| Compound | Space group | Method | Volume [Å³/atom] |
|---|---|---|---|
| trigonal Br1 P1 Te1 | P3m1 | rev-vdW-DF2 | 27 |